First-principles data

Task: estimate the DFT (PBEsol) result for Ti2ZrPb3O9 (space group Pm) (+2.4% strain along [001], no Poisson relaxation) (remark: doubtful).
Answer: harmonic average of the effective mass of holes over crystal directions 0.539 mₑ

Q: What does HLE17 give for SnSrS3 (space group Cmcm)?
A: The harmonic average of the effective mass of holes over crystal directions is 0.683 mₑ.